Calculated properties

the reaction cyclo[C(CHC)CHCHCHCHCH]* + O* → cyclo[C(CHC)CHCCHCHCH]* + OH* on Ru(10-11) / rev-vdW-DF2 (remark: not checked against measurements) / reaction energy with each species adsorbed separately: 0.82 eV